First-principles data

Formula & Case & Theory & Remark & Result \\
\hline
SiGe (F-43m) with B on 3.12% of the Ge sites (7.3×10²⁰ cm⁻³) & ordered alloy, periodic array of neutral dopants, at the undoped r2SCAN lattice, no spin-orbit coupling & TASK on r2SCAN geometries & not checked against measurements & E$_{VBM}$ − E$_{F}$ (pristine host, rigid bands, equal hole concentration) 0.329 eV; rigid-band density of states at the Fermi level of the undoped host at the same hole concentration 3.6e+21 per eV per cm³ \\
B-doped 4H-SiC (P6₃mc, 1.56% of Si sites substituted, 7.6×10²⁰ cm⁻³) & neutral dopants periodically arranged on hexagonal sites (4 C neighbors, symmetry 3m), undoped lattice constants from r2SCAN, SOC omitted & DFT (r2SCAN) & not checked against measurements; another form is close in energy, and other methods may prefer it & penetration of the Fermi level into the valence band of the impurity-free host with as many holes in a uniform negative background 0.134 eV \\
c-Si (Fd-3m) at a substitutional B doping level of 3.9×10²⁰ cm⁻³ (atomic fraction 0.781%) & non-SOC calculation, ordered array of neutral impurities, host at its undoped r2SCAN lattice constants & DFT (r2SCAN) & not checked against measurements & penetration of the Fermi level into the valence band of the impurity-free host with as many holes in a uniform negative background 0.164 eV \\
bulk GaAs (F-43m) in which C substitutes for 6.25% of the As (N_C = 1.4×10²¹ cm⁻³) & non-SOC calculation, ordered array of neutral impurities, host at its undoped r2SCAN lattice constants & DFT (r2SCAN) & not checked against measurements & E$_{VBM}$ − E$_{F}$ (pristine host, rigid bands, equal hole concentration) 0.348 eV; rigid-band density of states at the Fermi level of the undoped host at the same hole concentration 6.4e+21 per eV per cm³ \\
GaN (P63mc) with Mg on 1.39% of the Ga sites (6.1×10²⁰ cm⁻³) & periodic array of neutral dopants, at the undoped r2SCAN lattice, no spin-orbit coupling & TASK on r2SCAN geometries & not checked against measurements & valence band maximum relative to the Fermi level 0.090 eV; height of the conduction-band minimum (CBM) above the Fermi energy 3.080 eV \\
F-43m GaAs host with germanium incorporated at 3.7% of the arsenic lattice positions (8.1×10²⁰ cm⁻³) & non-SOC calculation, ordered array of neutral impurities, host at its undoped r2SCAN lattice constants & TASK on r2SCAN geometries & not checked against measurements & penetration of the Fermi level into the valence band of the impurity-free host with as many holes in a uniform negative background 0.263 eV \\
2H-MoSe$_{2}$ (space group P63/mmc) with As replacing 2.08% of the Se atoms (6.7×10²⁰ cm⁻³) & bulk layered structure, periodically repeated neutral impurities, r2SCAN+rVV10 lattice of the pure host, spin-orbit coupling not included & r2SCAN on r2SCAN+rVV10 geometries & not checked against measurements; the sampled k-points may miss some valleys & penetration of the Fermi level into the valence band of the impurity-free host with as many holes in a uniform negative background 0.285 eV \\
zinc-blende SiC (3C, F-43m) containing 7.6×10²⁰ Al atoms/cm³ in place of 1.56% of the Si atoms & non-SOC calculation, ordered array of neutral impurities, host at its undoped r2SCAN lattice constants & TASK on r2SCAN geometries & not checked against measurements & penetration of the Fermi level into the valence band of the impurity-free host with as many holes in a uniform negative background 0.100 eV \\
2H-WS$_{2}$ (space group P63/mmc) with As replacing 1.56% of the S atoms (5.7×10²⁰ cm⁻³) & bulk layered structure, periodically repeated neutral impurities, r2SCAN+rVV10 lattice of the pure host, spin-orbit coupling not included & TASK on r2SCAN+rVV10 geometries & not checked against measurements & penetration of the Fermi level into the valence band of the impurity-free host with as many holes in a uniform negative background 0.371 eV \\
2H-MoTe$_{2}$ (space group P63/mmc) with As replacing 2.08% of the Te atoms (5.4×10²⁰ cm⁻³) & bulk layered structure, periodically repeated neutral impurities, r2SCAN+rVV10 lattice of the pure host, spin-orbit coupling not included & LAK on r2SCAN+rVV10 geometries & not checked against measurements & E$_{VBM}$ − E$_{F}$ (pristine host, rigid bands, equal hole concentration) 0.121 eV; rigid-band density of states at the Fermi level of the undoped host at the same hole concentration 8.2e+21 per eV per cm³ \\
2H-WSe2 (P63/mmc) with As on 2.08% of the Se sites (6.7×10²⁰ cm⁻³) & bulk layered crystal, periodic array of neutral dopants, at the undoped r2SCAN+rVV10 lattice, no spin-orbit coupling & r2SCAN on r2SCAN+rVV10 geometries & not checked against measurements; the sampled k-points may miss some valleys & valence band maximum relative to the Fermi level 0.271 eV; height of the conduction-band minimum (CBM) above the Fermi energy 1.356 eV \\
3C-SiC (F-43m) with Al on 0.926% of the Si sites (4.5×10²⁰ cm⁻³) & periodic array of neutral dopants, at the undoped r2SCAN lattice, no spin-orbit coupling & LAK on r2SCAN geometries & not checked against measurements & valence band maximum relative to the Fermi level 0.058 eV; height of the conduction-band minimum (CBM) above the Fermi energy 2.166 eV \\
F-43m SiGe host with gallium incorporated at 1.56% of the silicon lattice positions (3.7×10²⁰ cm⁻³) & chemically ordered alloy, periodic neutral impurities, r2SCAN lattice of the undoped host, spin-orbit coupling neglected & TASK on r2SCAN geometries & not checked against measurements & penetration of the Fermi level into the valence band of the impurity-free host with as many holes in a uniform negative background 0.213 eV \\
P6_3mc GaN with a substitutional Zn_Ga concentration of 6.1×10²⁰ cm⁻³ (1.39% of Ga sites) & non-SOC calculation, ordered array of neutral impurities, host at its undoped r2SCAN lattice constants & DFT (r2SCAN) & not checked against measurements & E$_{VBM}$ − E$_{F}$ (pristine host, rigid bands, equal hole concentration) 0.103 eV; rigid-band density of states at the Fermi level of the undoped host at the same hole concentration 9.5e+21 per eV per cm³ \\
2H-WS$_{2}$ (space group P63/mmc) with N replacing 1.56% of the S atoms (5.7×10²⁰ cm⁻³) & bulk layered structure, periodically repeated neutral impurities, r2SCAN+rVV10 lattice of the pure host, spin-orbit coupling not included & r2SCAN on r2SCAN+rVV10 geometries & not checked against measurements & valence band maximum relative to the Fermi level 0.261 eV; height of the conduction-band minimum (CBM) above the Fermi energy 1.322 eV \\
2H-MoS$_{2}$ (space group P63/mmc) with As replacing 2.08% of the S atoms (7.7×10²⁰ cm⁻³) & bulk layered structure, periodically repeated neutral impurities, r2SCAN+rVV10 lattice of the pure host, spin-orbit coupling not included & LAK on r2SCAN+rVV10 geometries & not checked against measurements & penetration of the Fermi level into the valence band of the impurity-free host with as many holes in a uniform negative background 0.385 eV \\